Calculated properties

Ge4Si3C (space group Pm, #6), under biaxial strain of -3.6% in the (100) plane by optB88-vdW → density of states within about 0.2 eV of the Fermi level 0.160 states/eV per atom